Calculated properties

r²SCAN+rVV10 predicts that AlCl₃ on NH₂/H-terminated AlN(101̄0), one NH₂ per top Al and one H per top N (coverage 1.08 per nm², intact) has a slab deformation energy of 1.41 eV, an adsorbate deformation energy of 2.02 eV, an interaction energy between the distorted adsorbate and distorted surface of -5.91 eV, a nonlocal dispersion component of E_ads of -0.43 eV, a ΔZPE_ads of 0.04 eV and a largest harmonic wavenumber of the adsorbed species of 672 cm-1. r²SCAN+rVV10 gives Ta(NMe2)5 adsorbed on Si(111), with one CH3 on each top Si atom (coverage 0.87 per nm², intact) a slab deformation energy of 0.00 eV, an adsorbate deformation energy of 0.06 eV, an interaction energy between the distorted adsorbate and distorted surface of -0.64 eV and a nonlocal dispersion component of E_ads of -0.53 eV.